Compound  Case  Theory  Remark  Result
a-Si3N4 with 4.3 NH2/nm² and 4.3 NH/nm²  reaction OctSH → C8H17S* + H* (by S-H scission, opening one of the surface's Si-N bonds; OctSH = 1-octanethiol), 2.33 nm² cell, gas at 10 Pa  transition-state theory on ωB97M-V//r²SCAN+rVV10  r2SCAN+rVV10 missed its lab check on sticking probabilities; its edge-sharing tetrahedra may be unusually reactive; one patch of a glass that a learned potential made; the slab has a lower form; with estimated vibrations  log10(k/s⁻¹) from the adsorbed state at 250 °C 0.7
a-HfO2 (6.7 OH/nm²)  reaction O-H* + HfCl4 → O-HfCl3* + HCl at a full inhibitor layer of butylamine (bound by BuNH2 + OH* → C4H10N* + H2O; 4.2 per nm²), 1.19 nm² cell, gas at 10 Pa  transition-state theory on HSE06-D3(BJ)//r²SCAN+rVV10  not checked against measurements; from a constrained structure, not a true saddle; one patch of a glass that a learned potential made; the top may be a constrained point on the way into the layer; with estimated vibrations  log10(k/s⁻¹) from the adsorbed state at 250 °C 9.0
a-SiO2 (4.1 OH/nm²)  reaction O-H* + RuO4 → O-RuO3(OH)* at a full inhibitor layer of 1,3-dimethylimidazol-2-ylidene (bound by IMe + H* → C5H9N2*; 0.7 per nm²), 1.45 nm² cell, gas at 10 Pa  transition-state theory on rev-vdW-DF2//r²SCAN+rVV10  not checked against measurements; one patch of a glass that a learned potential made; the slab has a lower form; with estimated vibrations  log10(k/s⁻¹) from the adsorbed state at 250 °C -0.8
amorphous Al2O3 with 7.2 OH per nm²  reaction O-[C3H9Si]* + MoO2Br2 → O-MoO2Br* + [C3H9Si]Br at a full inhibitor layer of (dimethylamino)trimethylsilane (bound by SiMe3(NMe2) + H* → SiC3H9* + C2H7N; 2.7 per nm²), less one molecule per cell,, 1.11 nm² cell, gas at 10 Pa  transition-state theory on ωB97M-V//r²SCAN+rVV10  not checked against measurements; one patch of a glass that a learned potential made; the slab has a lower form; with estimated vibrations  log10(k/s⁻¹) from the adsorbed state at 400 °C 1.7